Computed values

Crystal, Symmetry, Theory, Result
YPtAu intermetallic, "Cmcm, no. 63", r2SCAN meta-GGA, DOS at the Fermi level (SOC included) 0.52 per eV per atom
VPd5Au4 intermetallic, "P4/mmm, no. 123", r2SCAN meta-GGA, DOS at the Fermi level (SOC included) 0.64 per eV per atom
NiIr2Cu intermetallic, "P4mm, no. 99", r2SCAN meta-GGA, DOS at the Fermi level (SOC included) 0.95 per eV per atom; spin-orbit-corrected cohesive energy E_coh 5.25 eV atom⁻¹
calcium palladium platinum silicide Ca2PdPt3Si4, "P-4m2, no. 115", r2SCAN meta-GGA, DOS at the Fermi level (SOC included) 0.41 per eV per atom